## ordered CdSe0.5Te0.5 in P-4m2, No. 115
DFT (LDA) results
a-axis length: 4.385 Å
c-axis length: 6.176 Å

## Al6P5As in P3m1, No. 156, neutral point defect V_Al (site 5 of 6), 36-atom cell
DFT (PBEsol) results
remark: doubtful: the moment doesn't fit the electron count, so bands are partly filled on this k-mesh
total spin moment per cell: 1.497 μB
maximum spin magnetic moment on a single atom: 0.141 μB

## CoNi3Si2 in P21/m
MACE-MPA-0 (machine-learned potential) results
lowest optical phonon frequency at Γ (imaginary shown as negative): 105.6 cm-1

## Ga2TeS in P-6m2, under +1.5% of biaxial strain in the (0001) plane (on the ordered crystal's own axes)
PBE+D3(BJ) results
a-axis length: 3.907 Å
c-axis length: 15.83 Å

## rock-salt potassium chloride in Fm-3m, No. 225, neutral point defect V_K, 32-atom cell, Cl-rich
SevenNet-0 (machine-learned potential) results
formation energy: -0.63 eV

## Si6GeC3Sn2 in Cm, No. 8
DFT (r2SCAN) results
density ρ: 4.093 g/cm³
mean NN distance: 2.073 Å
a-axis length: 18.34 Å
cell length b: 3.606 Å
c-axis length: 6.601 Å
conventional unit cell angle β: 107.0 deg

## (110)-oriented zinc-blende ZnSe surface, 13.9 Å film
rev-vdW-DF2 results
calculated lowest direct bandgap: 1.610 eV
expt.: bulk ZnSe (F-43m): band gap 2.8 eV (0 K)

## W2SSe3 in P3m1, neutral W-on-Se antisite (site 3 of 3), 24-atom cell
rev-vdW-DF2 results
remark: doubtful: the moment doesn't fit the electron count, so bands are partly filled on this k-mesh
calculated largest spacing between adjacent energy levels near the Fermi level: 0.315 eV
calculated gap between the highest occupied and lowest unoccupied levels: 0.000 eV